Simulation summary

1. Ga₂AlP₃ (#156): DFT (PBE) (remark: doubtful) average electron effective mass 0.19 mₑ
2. NbTi₃Si₄ (#47), (001) in-plane biaxial strain of +1.5%: DFT (PBEsol) V/N 14.7 Å³/atom